Simulation summary

When a Si vacancy with N in place of C beside it near the interface of nitrided SiO2 on the polar faces of 4H-SiC (3.2 Å deep on the 4H-SiC side of interface 1, nitrided SiO<sub>2</sub>/Si-face 4H-SiC(0001)) is calculated with HSE06 (remark: one site in one model), the net spin moment (charge state -3) is 0.00 μB.